PBE0-D3(BJ)//ωB97X-D3(BJ) gives the gas-phase dissociative ionization e⁻ + Hdmpd → CH3C(CH)CH3 + CH3CCH2⁺ + 2 e⁻ (parent molecule: 2,4-dimethyl-1,3-pentadiene) a thermochemical threshold E$_{th}$(0 K) of 12.12 eV.
PBE0-D3(BJ)//ωB97X-D3(BJ) gives the gas-phase dissociative ionization e⁻ + MoMeF → MoMe⁺ + F + 2 e⁻ (remark: not checked against measurements) a thermochemical threshold E$_{th}$(0 K) of 12.38 eV.
PBE0-D3(BJ)//ωB97X-D3(BJ) predicts that the RuH$_2$(PF$_3$)$_2$⁺ (isomerized) + PF$_3$ + 2e⁻ channel in electron-impact ionization of gas-phase RuH$_2$(PF$_3$)$_3$ (remark: not checked against measurements) has a thermochemical threshold E$_{th}$(0 K) of 10.06 eV.
ωB97M-V//ωB97X-D3(BJ) predicts that the gas-phase dissociative ionization e⁻ + SiMeI3 → SiMeI2⁺ + I + 2 e⁻ (remark: not checked against measurements) has a thermochemical threshold E$_{th}$(0 K) of 9.94 eV.
ωB97M-V//ωB97X-D3(BJ) predicts that the gas-phase DEA channel CH$_2$FCH$_2$F + e⁻ → CH$_2$FCH$_2$⁻ (as loosely bound fragments) + F (parent molecule: 1,2-difluoroethane) (remark: not checked against measurements) has a thermochemical threshold E$_{th}$(0 K) of 2.99 eV.
PBE0-D3(BJ)//ωB97X-D3(BJ) gives the gas-phase dissociative ionization e⁻ + Nb(OMe) → Nb + OCH3⁺ (rearranged) + 2 e⁻ (remark: not checked against measurements) a thermochemical threshold E$_{th}$(0 K) of 11.40 eV.
CCSD(T)//ωB97X-D3(BJ) gives the gas-phase dissociative electron attachment e⁻ + TeHMe → TeMe + H⁻ (remark: not checked against measurements) a thermochemical threshold E$_{th}$(0 K) of 1.96 eV.
ωB97M-V//ωB97X-D3(BJ) gives the gas-phase dissociative ionization e⁻ + CuCl(SMe2) → CuCl⁺ + Me2S + 2 e⁻ (remark: not checked against measurements) a thermochemical threshold E$_{th}$(0 K) of 11.74 eV.
PBE0-D3(BJ)//ωB97X-D3(BJ) predicts that the gas-phase ion-pair formation e⁻ + Mo(NtBu)Cl2 → Mo(NtBu)Cl⁺ + Cl⁻ + e⁻ (remark: not checked against measurements) has a thermochemical threshold E$_{th}$(0 K) of 7.99 eV.
CCSD(T)//ωB97X-D3(BJ) gives the gas-phase dissociative electron attachment e⁻ + InMeEt → InMe⁻ + C2H5 (remark: not checked against measurements) a thermochemical threshold E$_{th}$(0 K) of 0.69 eV.
PBE0-D3(BJ)//ωB97X-D3(BJ) predicts that the F⁻ + CF$_2$CFCF$_2$⁺ ion-pair channel of gas-phase C$_3$F$_6$ under electron impact (parent molecule: hexafluoropropene) (remark: not checked against measurements) has a thermochemical threshold E$_{th}$(0 K) of 9.41 eV.
r²SCAN-D4//ωB97X-D3(BJ) gives the gas-phase dissociative electron attachment e⁻ + Al(EtCp)Me2 → Al(EtCp)Me⁻ (rearranged) + CH3 (remark: not checked against measurements) a thermochemical threshold E$_{th}$(0 K) of 2.18 eV.